First-principles data

- V6CrMo3Al2 (I4mm): DFT-HSE06 E_f -0.09 eV per atom
- Sr₂Ba₃CaN₂Sb₂ (Fmmm): r²SCAN+D3(BJ)-ATM E_f -1.11 eV per atom
- GaSi3Sn4Bi4 (Cm): MS-B86bl (remark: doubtful: it includes the strain energy of another functional's geometry) E_f 0.29 eV per atom
- ZrTa₇C₄ (P3m1): PET-MAD-S 1.6 (machine-learned potential) E_f -0.70 eV per atom